Ba-Mg-In-Ga compound Ba₂Mg₄InGa₃ (space group P4̄m2); DFT (r2SCAN); elastic constant (C11): 69.0 GPa; elastic constant (C12): 15.3 GPa; elastic constant (C13): 28.5 GPa; elastic constant (C33): 59.6 GPa; elastic constant (C44): 17.5 GPa; elastic constant (C66): 20.4 GPa